the O adatom on freestanding 1L-WS2 (2H, biaxial strain ε = +2%) was studied in dielectric-dependent range-separated hybrid r2SCAN, where its equilibrium charge state at midgap equals 0.00 e and its exclusively stable charge state equals 0.00 e.
F on Se's site in free-standing monolayer 2H-WSe2 was studied in HSE06 (remark: a charge is only barely stable), where its equilibrium charge state at midgap equals 0.00 e, its stable charge state, max. equals 1 e and its most negative thermodynamically stable charge equals -1 e.
Within r2SCAN+rVV10, S-site OH substitutional in a freestanding trigonal-prismatic (2H) MoS2 monolayer is found to have an equilibrium charge state at midgap of 1 e.